- alpha-cristobalite SiO2 (101) surface carrying 4.9 × 10¹⁴ single silanols/cm², band of the symmetric C-H stretch of CH2 bonded to two C (one mode per cell) at the reacting site after the step O-H* + Ru(EtCp)(dmpd) → O-Ru(EtCp)* + Hdmpd (dmpd = 2,4-dimethylpentadienyl), 1.6 nm² cell: PBEsol (remark: not checked against measurements; the product may have lower forms) infrared intensity (per cell, field normal to the surface) 16 km/mol
- amorphous-phase InGaZnO4, O atom (bonded to 1 In, 1 Ga and 2 Zn; 3.75 Å from the defect) at an O vacancy (charge 0; the missing O was bonded to 3 In and 1 Ga; nearest metals In at 1.9 Å, In at 2.0 Å, In at 2.5 Å, Ga at 2.5 Å and Ga at 2.9 Å): HSE06 on r2SCAN geometries (remark: such values missed their lab check; a learned potential made the glass) quadrupole coupling C_Q of ¹⁷O 3.09 MHz
- Ni/Si-terminated NiSi(111) slab with O substituted for one of its top-layer Si atoms, axes b < a < c, O relaxes off the site: BEEF-vdW on rescaled rev-vdW-DF2 geometries (remark: the same calculation in rev-vdW-DF2 missed its lab check on pure metals; reference state: a whole plane shifted sideways, so it may depend on the slab's size) segregation energy (from the like site 4.9 Å deep, negative if this site is favored) -2.61 eV
- Mo native oxide, modeled as a-MoO3 with 4.1 OH/nm², reaction OH* + H2 → H* + H2O, 1.46 nm² cell: HSE06-D3(BJ)//r2SCAN+rVV10 (remark: not checked against measurements; one patch of a glass that a learned potential made) reaction energy (from the separated reactants to the adsorbed products) 1.04 eV
- bare NiAl(110), surface Al atom (bonded to 6 Ni and 2 Al, and to O of the adsorbate; 0.2 Å above the adsorbate-free surface's top heavy atom) beside intact adsorbed MeOH, coverage 1.08 per nm²: PBEsol ΔSCF on r2SCAN+rVV10 geometries (remark: its lab check passed, but had no case like this; its calibration, in a metal, may not carry over) core-level Al 2p3/2 binding energy (from the Fermi level, calibrated to one measured line) 72.86 eV
- amorphous Ga-Zn-O with Ga:Zn = 1:2, O atom (bonded to 1 Ga and 3 Zn; 3.16 Å from the defect) at interstitial H (charge -1; as H on metal; nearest metals Zn at 1.6 Å, Zn at 1.8 Å, Zn at 2.8 Å, Zn at 3.2 Å and Ga at 3.3 Å): HSE06 on r2SCAN geometries (remark: such values missed their lab check; a learned potential made the glass; usually not the lowest form at this charge; includes a lasting rearrangement of the glass) quadrupole coupling C_Q of ¹⁷O 1.73 MHz
- GeTe (R3m), polar rhombohedral structure, in tension along [0001], other stresses relaxed: r2SCAN distance between the Ge-Te neighbours that the load stretches most (at 0% tensile strain) 3.297 Å, distance between the Ge-Te neighbours that the load stretches most (at 1% tensile strain) 3.317 Å, distance between the Ge-Te neighbours that the load stretches most (at 2.5% tensile strain) 3.351 Å, distance between the Ge-Te neighbours that the load stretches most (at 5% tensile strain) 3.408 Å, distance between the Ge-Te neighbours that the load stretches most (at 6.2% tensile strain) 3.436 Å, distance between the Ge-Te neighbours that the load stretches most (at 6.9% tensile strain) 3.450 Å
- m-HfO2 (-113) twin boundary: r2SCAN (remark: from thin grains and few k-points, so it can be tenths of an eV off; may depend on the cell's size) highest occupied level relative to the bulk valence band maximum 0.25 eV, lowest empty level relative to the bulk conduction band minimum 0.11 eV
- Ti at the (20-21)[1-210] symmetric tilt grain boundary in hcp Ru, 1.39 solute atoms per nm²: PBEsol (remark: the same calculation in r2SCAN missed its lab check) segregation energy from its most stable site in bulk Ru (negative if bound) (most stable site) -0.50 eV
- gaseous bis(cyclopentadienyl)osmium (OsCp2), Os atom (bonded to 10 C), isolated molecule: r2SCAN ΔSCF on r2SCAN+rVV10 geometries (remark: its lab check passed, but lacked some of these elements; its calibration, in a metal, may not carry over; less sure for a transition metal in a compound) core-level Os 4f7/2 binding energy (from the vacuum level, calibrated to one measured line) 55.98 eV
- Ti 6-mer on Si(111) with a complete CH3 termination of one CH3 on every top Si atom, lowest form found, unreacted with the surface: HSE06+D3(BJ)//r2SCAN+rVV10 (remark: the same calculation in r2SCAN+rVV10 missed its lab check; an atom lies within the surface; may include a change of the surface itself; includes the cost of raising sunken adatoms to the surface; rests on an intact structure that is metastable against reacting with the surface; the program warned about an electronic state) binding energy per atom against isolated adatoms (positive if bound) -0.04 eV
- β-phase Si3N4(0001) with 6.0 NH2 and 6.0 NH per square nanometre and NO adsorbed on it, coverage 0.67 per nm², intact: r2SCAN+rVV10 (remark: not checked against measurements) adsorption energy (negative if bound) -0.22 eV